Li3TlTe3 [Pm-3m], Mg substituting for Tl, 1 in 8 / MACE-MPA-0 (machine-learned potential) / energy of substitution: -1.16 eV
rhombohedral YAlN2 [R-3m, rhombohedral], Zn(Y), substitution level 1/7 / PET-OMat-S+D3(BJ) (machine-learned potential) / energy of substitution: 3.81 eV
B1 NaF, K(Na), substitution level 1/16 / DFT (PBE) (remark: doubtful: it includes the strain energy of another functional's geometry) / energy of substitution: 0.46 eV
cubic LiCa2Tl [Fm-3m, cubic], Ge(Tl), substitution level 1/8 / PET-MAD-S 1.6 (machine-learned potential) / energy of substitution: -0.33 eV
dhcp Al, Pb(Al) (site 2 of 2), substitution level 1/36 / PET-OMat-S (machine-learned potential) / energy of substitution: 1.51 eV
monoclinic ordered Sn0.2Ge0.8 [Cm, monoclinic], Sb(Sn) (site 1 of 2), substitution level 1/6 / PET-OMAD-S (machine-learned potential) / energy of substitution: 0.36 eV
cubic ZnS, O(S), substitution level 1/16 / PBEsol+D3 / energy of substitution: -0.96 eV
cubic CsRbAgInBr6 [F-43m, cubic], Ca(Ag), substitution level 1/4 / DFT-LDA (remark: doubtful: it includes the strain energy of another functional's geometry) / energy of substitution: -4.39 eV
orthorhombic ordered AlP0.5Sb0.5 [Ima2, orthorhombic], As(P) (site 2 of 2), substitution level 1/8 / DFT (PBE) / energy of substitution: 0.14 eV
BiSb3Se3Te3 [Cm], As substituting for Se (next to 3 Sb), 1 in 9 / r2SCAN+rVV10 (remark: doubtful: it includes the strain energy of another functional's geometry) / energy of substitution: 0.97 eV
trigonal Se [P3_121, trigonal], S(Se), substitution level 1/27 / DFT (PBEsol) (remark: doubtful) / energy of substitution: 0.13 eV
rhombohedral ordered LiTa0.5Nb0.5O3 [R3, rhombohedral], Pt(Li) (site 1 of 2), substitution level 1/8 / DFT (PBE) / energy of substitution: 6.74 eV